Computed values

With r2SCAN on HSE06 geometries, we obtain for Au_i in β-Si3N4 (P63/m) (charge -2, spin 1/2, about Cs symmetry, nucleus: Si with 4 N at 1.69 to 1.75 Å, 3.17 Å from the atom with the most spin, mean of 2 alike) (remark: this charge is never the stable one; the isotropic part lacks core polarization) an isotropic ²⁹Si hyperfine coupling a of -59.4 MHz and an axial ²⁹Si hyperfine coupling b (A∥ = a + 2b) of -3.00 MHz. Calculations on a Ga atom (bonded to 4 O at 1.79 to 1.86 Å) in InGaZnO4 in the amorphous phase (pristine, quenched model 8) with DFT (r2SCAN) (remark: such values missed their lab check; a learned potential made the glass) yield a quadrupole coupling C_Q of ⁷¹Ga of -12.1 MHz and a field-gradient asymmetry η of 0.38. Calculations on an ordered monolayer of the carboxylic acid C12H24O3 (R-COOH → RCOO* + ½ H2, R = 11-hydroxyundecyl) on bare W(110) substrate (4.72 molecules per square nanometre, with 1 in the computational cell) with optB88-vdW on rev-vdW-DF2 geometries (remark: not checked against measurements) yield a reaction energy per molecule (from the uncoated surface and the gas, negative if favourable) of -3.61 eV. With DFT (r2SCAN), we obtain for Mg,O-codoped wurtzite Al0.67Sc0.33N with 2.08% of the cation sites occupied by Mg and 2.08% of the anion sites by O (cell and ions relaxed to zero stress, single Al31Sc16MgN47O SQS cell) (remark: not checked against measurements) a lattice constant a of 3.269 Å and a lattice constant c of 5.009 Å. With r2SCAN+rVV10, we obtain for a Zr atom (in Cl2HOZr; bonded to O and 2 Cl, and to 2 O of the surface) of the adsorbed product of the step O-ZrCl3* + H2O → O-ZrCl2(OH)* + HCl (earlier: ZrCl4 binds at O-H and loses Cl as HCl) on α-cristobalite SiO2 (101) with silanol number αOH = 4.9 nm⁻² (single silanols) (adsorbate coverage of 0.61 per nm²) (remark: the product may have lower forms) a bond length Zr-O of 1.92 Å, a shortest bond length Zr-Cl of 2.36 Å, a longest bond length Zr-Cl of 2.43 Å, a shortest bond length Zr-O (to the surface) of 1.95 Å, a longest bond length Zr-O (to the surface) of 2.47 Å and a height above the adsorbate-free surface's top heavy atom of 1.3 Å. Calculations on the gas-phase dissociative ionization e⁻ + InMe2(NCO) → InMe2⁺ + NCO + 2 e⁻ with ωB97M-V//ωB97X-D3(BJ) (remark: not checked against measurements) yield a thermochemical threshold energy at 0 K of 9.99 eV. With rev-vdW-DF2//PBE0-D3(BJ), we obtain for the gas-phase reaction CFCOH → CFCO + H a reaction enthalpy at 298 K of 245.1 kJ/mol. Calculations on the reaction Ni* + 2 Cl* + 2 Hhfac(g) → Ni vacancy + Ni(hfac)2(g) + 2 HCl(g) at a top Ni atom (originally bonded to 5 Cl) on (10-14) facet of NiCl2 (1.44 nm² surface cell) with RPBE//r2SCAN+rVV10 (remark: r2SCAN+rVV10 missed its lab check on which materials etch; a structure isn't fully relaxed; another spin state is close in energy) yield an overall reaction energy per atom removed of 0.92 eV. With ωB97X-D3(BJ), we obtain for gaseous GaMe3(PMe3)⁺ (doublet, cation of: trimethyl(trimethylphosphine)gallium) a shortest Ga-C distance (center to ligand) of 1.952 Å, a longest Ga-C distance (center to ligand) of 2.447 Å, a Ga-P distance of 2.404 Å, a smallest C-Ga-C angle of 97 degrees, a largest C-Ga-C angle of 135 degrees and a smallest C-Ga-P angle of 96 degrees. Calculations on Zr6CuBi2 (P-62m) (crystal structure from r2SCAN) with r2SCAN + Boltzmann transport with a constant relaxation time (remark: this method missed its lab check on Hall coefficients for a constant mean free path; so anisotropic that a polycrystal's value can lie far from the mean) yield an ordinary weak-field Hall coefficient at 295 K (negative if electron-like) (field along a) of 0.951 ×10⁻¹⁰ m³/C, an ordinary weak-field Hall coefficient at 295 K (negative if electron-like) (field along c) of 29.3 ×10⁻¹⁰ m³/C and an ordinary weak-field Hall coefficient at 295 K (negative if electron-like) (averaged over directions) of 10.4 ×10⁻¹⁰ m³/C. Calculations on Al_Hf in HfO2 (Pca21) (charge +1, spin 1, about C1 symmetry, nucleus: O with 3 Hf at 2.04 to 2.12 Å, 2.65 Å from the atom with the most spin) with hybrid DFT (HSE06) (remark: a lower, rearranged state exists; the electron may be partly the host's own) yield a principal ¹⁷O hyperfine value (smallest in size) of 0.87 MHz, a principal ¹⁷O hyperfine value (middle in size) of 1.20 MHz, a principal ¹⁷O hyperfine value (largest in size) of -7.53 MHz and a core-polarization part of the isotropic ¹⁷O hyperfine coupling of 2.25 MHz. Calculations on a neutral Si atom interacting with a neutral Bi atom in vacuum (lowest-energy state found, with respect to the isolated atoms) with scalar-relativistic CCSD(T) (remark: not checked against measurements) yield an interaction energy (0.5 Å apart) of 1726.6 eV, an interaction energy (0.6 Å apart) of 984.8 eV, an interaction energy (0.7 Å apart) of 598.5 eV, an interaction energy (0.8 Å apart) of 368.4 eV and an interaction energy (0.9 Å apart) of 229.3 eV. With HSE06 on r2SCAN geometries, we obtain for an In atom (bonded to 5 O; 2.75 Å from the defect) at interstitial H (charge +1; as a hydroxyl; nearest metals Zn at 2.5 Å, Zn at 2.5 Å, In at 2.8 Å, In at 2.9 Å and In at 3.1 Å) in amorphous In-Zn oxide (In:Zn = 1:1) (remark: such values missed their lab check, which had only other elements; a learned potential made the glass) a quadrupole coupling C_Q of ¹¹⁵In of -116 MHz. With rev-vdW-DF2, we obtain for COOH* → CO2* + H* on Ru(10-15) a O-H distance in the transition state (breaking bond) of 1.41 Å, a magnitude of the transition state's imaginary frequency (rigid slab) of 1197 cm-1, a net Bader charge on the adsorbate in the transition state of -0.72 e and a zero-point correction to the forward barrier of -0.23 eV. With r2SCAN-D4//ωB97X-D3(BJ), we obtain for the gas-phase dissociative ionization e⁻ + AlMe(OH) → Al(OH) + CH3⁺ + 2 e⁻ (remark: not checked against measurements) a thermochemical threshold energy at 0 K of 11.68 eV. With r2SCAN-D4/SMD//B3LYP-D4 with no outer waters, we obtain for the aqueous equilibrium [Ti(OH)4(H2O)2] + NH3 ⇌ [Ti(NH3)(OH)4] + 2 H2O (remark: not checked against measurements, and ωB97M-V/SMD's mean absolute error on binding constants is 8.1 log units) a log10 of the equilibrium constant at 25 °C of 4.5.